Calculated properties

formula; space group; functional; PM-phase gap of the frontier-band model within DMFT [eV]; lasting local magnetic moment from dynamical mean-field theory for the frontier bands [Bohr magnetons]
MoO3Y; Pnma; r2SCAN+DMFT on the frontier bands at 600 K, paramagnetic; 2.3; 2.9